With optB88-vdW, we obtain for SnGeSi2O8 (Cmmm) (-1.6% biaxial strain in the (001) plane) a mean electron mass of 0.29 electron masses. Calculations on ordered Hf0.25Ti0.75N (P4/mmm) (+0.5% biaxial strain in the (001) plane) with PBE yield a strain normal to the (001) plane of -0.205 %. Calculations on Si3As4 (P31c) (-2.4% biaxial strain in the (0001) plane) with PBEsol yield a lattice constant a of 9.799 Å, a lattice constant c of 7.378 Å, a density of 4.157 g/cm³, a mean distance to the nearest neighbour of 2.356 Å, a shortest distance from As to its first shell of neighbours of 2.345 Å and a longest distance from As to its first shell of neighbours of 2.427 Å. With PBE, we obtain for TaMo2 (I4/mmm) an energy of formation of -0.17 eV per atom.